Calculated properties

compound	symmetry	system	functional	result
V2ScAgTe4	P21/m, no. 11	temperature: 300, mass of: Sc, mass: 175.0	Boltzmann equation in r2SCAN, with Sc's mass set to 175	mean relative phonon linewidth at 300 K (BTE, r2SCAN, one element's mass changed) 5.18 %; share of κ_lat due to interband phonon tunnelling at 300 K (r2SCAN, Boltzmann equation, mass substitution on one element) 22.13 %; four-phonon contribution to the total scattering rate of heat-carrying phonons at 300 K with one element's mass modified (BTE, r2SCAN) 14.8 %; phonon mean free path at 50% cumulative lattice thermal conductivity at 300 K (BTE, r2SCAN, one element's mass changed) 19.8 nm
TaAgRbCsTe4	P-1, no. 2	temperature: 300, mass of: Rb, mass: 132.9	Boltzmann equation in r2SCAN+rVV10, with Rb's mass set to 132.9	mean relative phonon linewidth at 300 K (BTE, r2SCAN, one element's mass changed) 9.43 %
CuPd2O3	Cccm	temperature: 300, mass of: Pd, mass: 195.1	Boltzmann equation in r2SCAN+rVV10, with Pd's mass set to 195.1	mean relative phonon linewidth at 300 K (BTE, r2SCAN, one element's mass changed) 0.48 %; share of κ_lat due to interband phonon tunnelling at 300 K (r2SCAN, Boltzmann equation, mass substitution on one element) 0.44 %; four-phonon contribution to the total scattering rate of heat-carrying phonons at 300 K with one element's mass modified (BTE, r2SCAN) 8.5 %; phonon mean free path at 50% cumulative lattice thermal conductivity at 300 K (BTE, r2SCAN, one element's mass changed) 203.1 nm